Calculated properties

cubic CdIn₂S₄, 300 K | r2SCAN | lattice heat conductivity: 5.8 W/mK | κ_L (isotopically pure): 5.9 W/mK | phonon thermal conductivity κ_ph in grains of size 100 nm: 2.5 W/mK | thermal diffusivity due to phonons: 3.6 mm²/s | C_V: 1.64 MJ/(m³ K) | mode-heat-capacity-weighted average anharmonic linewidth as a percentage of frequency: 2.4
MnNi₂O₈Pt (P2/m), 300 K | r2SCAN+U (remark: metallic, and in good metals electrons carry most of the heat; the lattice part leaves out scattering by electrons, so may be too high) | κ_ph ∥ a: 14 W/mK | b-direction phonon thermal conductivity k_ph: 22 W/mK | lattice thermal conductivity along [001]: 16 W/mK
Ba₃InS₆Y (R-3c), 600 K | r2SCAN+rVV10 | κ_ph ∥ a: 0.96 W/mK | b-direction phonon thermal conductivity k_ph: 0.96 W/mK | lattice thermal conductivity along [001]: 1.4 W/mK
LaScTeO6 (P-31c), at 300 K | r2SCAN | lattice heat conductivity: 5.8 W/mK | κ_L (isotopically pure): 5.8 W/mK | phonon thermal conductivity κ_ph in grains of size 100 nm: 4.3 W/mK | thermal diffusivity due to phonons: 2.6 mm²/s | C_V: 2.22 MJ/(m³ K) | mode-heat-capacity-weighted average anharmonic linewidth as a percentage of frequency: 1.4
B₂BiMnO₆ (P-1), 300 K | r2SCAN+U | lattice heat conductivity: 4.1 W/mK | κ_L (isotopically pure): 4.1 W/mK | phonon thermal conductivity κ_ph in grains of size 100 nm: 3.2 W/mK | thermal diffusivity due to phonons: 1.6 mm²/s | C_V: 2.50 MJ/(m³ K) | mode-heat-capacity-weighted average anharmonic linewidth as a percentage of frequency: 2.9
AlCrGa₂S₆ (C2/c), 600 K | r2SCAN | lattice heat conductivity: 3.1 W/mK | κ_L (isotopically pure): 3.1 W/mK | phonon thermal conductivity κ_ph in grains of size 100 nm: 1.9 W/mK | thermal diffusivity due to phonons: 1.4 mm²/s | C_V: 2.12 MJ/(m³ K) | mode-heat-capacity-weighted average anharmonic linewidth as a percentage of frequency: 4.9
MnO₄S (Cmcm), 600 K | r2SCAN+U | lattice heat conductivity: 2.1 W/mK | κ_L (isotopically pure): 2.1 W/mK | phonon thermal conductivity κ_ph in grains of size 100 nm: 1.9 W/mK | thermal diffusivity due to phonons: 0.71 mm²/s | C_V: 2.94 MJ/(m³ K) | mode-heat-capacity-weighted average anharmonic linewidth as a percentage of frequency: 6.2
ramsdellite O₂Ti (Pnma), 300 K | r2SCAN | lattice heat conductivity: 6.8 W/mK | κ_L (isotopically pure): 6.8 W/mK | phonon thermal conductivity κ_ph in grains of size 100 nm: 4.9 W/mK | thermal diffusivity due to phonons: 2.5 mm²/s | C_V: 2.68 MJ/(m³ K) | mode-heat-capacity-weighted average anharmonic linewidth as a percentage of frequency: 4.5; vs experiment: O2Ti (rutile, P42/mnm): thermal conductivity 6.69 W/(m K)
LiInMo3O8 (P3m1), at 300 K | r2SCAN+U | κ_ph ∥ a: 19 W/mK | b-direction phonon thermal conductivity k_ph: 19 W/mK | lattice thermal conductivity along [001]: 10 W/mK
Ca₃O₆Rh (R-3), 600 K | r2SCAN | κ_ph ∥ a: 3.8 W/mK | b-direction phonon thermal conductivity k_ph: 3.8 W/mK | lattice thermal conductivity along [001]: 3.3 W/mK
BiO₄Y (P2₁/c), 300 K | r2SCAN | lattice heat conductivity: 2.7 W/mK | κ_L (isotopically pure): 2.7 W/mK | phonon thermal conductivity κ_ph in grains of size 100 nm: 2.1 W/mK | thermal diffusivity due to phonons: 1.1 mm²/s | C_V: 2.46 MJ/(m³ K) | mode-heat-capacity-weighted average anharmonic linewidth as a percentage of frequency: 2.6
Se₄SnTe (C2/m), 600 K | r2SCAN+rVV10 | lattice heat conductivity: 1.9 W/mK | κ_L (isotopically pure): 1.9 W/mK | phonon thermal conductivity κ_ph in grains of size 100 nm: 1.5 W/mK | thermal diffusivity due to phonons: 1.3 mm²/s | C_V: 1.51 MJ/(m³ K) | mode-heat-capacity-weighted average anharmonic linewidth as a percentage of frequency: 6.5
usovite-type Ba₂CaCr₂CuF₁₄, 300 K | r2SCAN+U | κ_ph ∥ a: 1.1 W/mK | b-direction phonon thermal conductivity k_ph: 1.5 W/mK | lattice thermal conductivity along [001]: 1.2 W/mK
Al₂O₁₂Se₃ (R-3), 600 K | r2SCAN | κ_ph ∥ a: 1.7 W/mK | b-direction phonon thermal conductivity k_ph: 1.7 W/mK | lattice thermal conductivity along [001]: 1.4 W/mK
OTeZr (P4/nmm), 300 K | r2SCAN+rVV10 | κ_ph ∥ a: 14 W/mK | b-direction phonon thermal conductivity k_ph: 14 W/mK | lattice thermal conductivity along [001]: 2.1 W/mK
F₄K₂Ni (I4/mmm), 300 K | r2SCAN+U | κ_ph ∥ a: 3.2 W/mK | b-direction phonon thermal conductivity k_ph: 3.2 W/mK | lattice thermal conductivity along [001]: 2.0 W/mK
SrCrO4 (P21/c), at 300 K | r2SCAN | κ_ph ∥ a: 1.6 W/mK | b-direction phonon thermal conductivity k_ph: 1.4 W/mK | lattice thermal conductivity along [001]: 1.5 W/mK
2H-Te₂W, 600 K | r2SCAN+rVV10 | lattice heat conductivity: 8.8 W/mK | κ_L (isotopically pure): 8.9 W/mK | phonon thermal conductivity κ_ph in grains of size 100 nm: 5.4 W/mK | thermal diffusivity due to phonons: 5.5 mm²/s | C_V: 1.59 MJ/(m³ K) | mode-heat-capacity-weighted average anharmonic linewidth as a percentage of frequency: 0.75
Ca₂MnO₆Rh (P2₁/m), 600 K | r2SCAN+U | lattice heat conductivity: 3.5 W/mK | κ_L (isotopically pure): 3.6 W/mK | phonon thermal conductivity κ_ph in grains of size 100 nm: 3.0 W/mK | thermal diffusivity due to phonons: 0.99 mm²/s | C_V: 3.57 MJ/(m³ K) | mode-heat-capacity-weighted average anharmonic linewidth as a percentage of frequency: 4.2
HfPbS₃ (Pnma), 600 K | r2SCAN+rVV10 | lattice heat conductivity: 0.80 W/mK | κ_L (isotopically pure): 0.80 W/mK | phonon thermal conductivity κ_ph in grains of size 100 nm: 0.70 W/mK | thermal diffusivity due to phonons: 0.46 mm²/s | C_V: 1.73 MJ/(m³ K) | mode-heat-capacity-weighted average anharmonic linewidth as a percentage of frequency: 7.8
Ga₂S₂Se (I4₁md), 300 K | r2SCAN+rVV10 | κ_ph ∥ a: 4.4 W/mK | b-direction phonon thermal conductivity k_ph: 4.4 W/mK | lattice thermal conductivity along [001]: 4.1 W/mK
Ba₃O₁₈P₄V₂ (P-1), 300 K | r2SCAN | lattice heat conductivity: 1.1 W/mK | κ_L (isotopically pure): 1.1 W/mK | phonon thermal conductivity κ_ph in grains of size 100 nm: 1.0 W/mK | thermal diffusivity due to phonons: 0.54 mm²/s | C_V: 1.99 MJ/(m³ K) | mode-heat-capacity-weighted average anharmonic linewidth as a percentage of frequency: 4.5
Ag₃CsEr₂Te₅ (Cmcm), 300 K | r2SCAN+rVV10 | lattice heat conductivity: 0.72 W/mK | κ_L (isotopically pure): 0.72 W/mK | phonon thermal conductivity κ_ph in grains of size 100 nm: 0.56 W/mK | thermal diffusivity due to phonons: 0.54 mm²/s | C_V: 1.33 MJ/(m³ K) | mode-heat-capacity-weighted average anharmonic linewidth as a percentage of frequency: 5.6
Ba₄Mn₃O₁₂Y (R-3m), 300 K | r2SCAN+U | lattice heat conductivity: 2.0 W/mK | κ_L (isotopically pure): 2.0 W/mK | phonon thermal conductivity κ_ph in grains of size 100 nm: 1.8 W/mK | thermal diffusivity due to phonons: 0.83 mm²/s | C_V: 2.42 MJ/(m³ K) | mode-heat-capacity-weighted average anharmonic linewidth as a percentage of frequency: 2.3